Within DFT (r2SCAN), CuMoO4 (copper molybdate) (space group Cmcm) is found to have an electron band mass of 24.00 m0. K3InPu2O9 (space group P-3m1) was studied in DFT (r2SCAN), where its electron band mass equals 12.00 m0. LiSr2ReN4 (space group P21/m) was studied in DFT (r2SCAN), where its electron band mass equals 0.82 m0. Na3Np4O12 (space group C2/c) was studied in DFT (r2SCAN), where its electron band mass equals 16.00 m0. C16H22F4I2N2 (space group P-1) was studied in r2SCAN+rVV10, where its electron band mass equals 2.40 m0. Within r2SCAN+U+rVV10, CuFeIBr3 (space group P1) is found to have an electron band mass of 12.00 m0. Within DFT (r2SCAN), CdSeF6 (space group R-3) is found to have an electron band mass of 1.10 m0. SrLaPSe (space group R3m) was studied in r2SCAN+rVV10, where its electron band mass equals 0.40 m0.